When Sc substituting for W in free-standing monolayer 2H-WS2 is calculated with DFT-HSE06 (remark: a lower bound, as the guest's own compounds aren't counted; not checked against measurements), the neutral defect formation energy under W-rich conditions, with μ_Sc referenced to hcp Sc is 0.39 eV and the neutral defect formation energy under S-rich conditions, with μ_Sc referenced to hcp Sc is -2.35 eV.

We ran rev-vdW-DF2 on Nb_Mo in freestanding 1L MoS2 (2H phase, biaxial strain ε = +4%) (remark: not checked against measurements) and found that its zero-charge formation energy from bcc Nb and bcc Mo metals is -0.84 eV.

When vanadium on W's site beside O on Se's site in free-standing monolayer 2H-WSe2 is calculated with DFT-HSE06 (remark: a hybrid suits the metal reservoir poorly; not checked against measurements), the formation energy when neutral (from bcc V, O2 gas, bcc W and solid Se) is -1.75 eV.

When Hf substituting for Mo in free-standing monolayer 2H-MoSe2 is calculated with DFT-HSE06 (remark: a lower bound, as the guest's own compounds aren't counted; not checked against measurements), the neutral defect formation energy under Mo-rich conditions, with μ_Hf referenced to hcp Hf is -0.43 eV and the neutral defect formation energy under Se-rich conditions, with μ_Hf referenced to hcp Hf is -2.74 eV.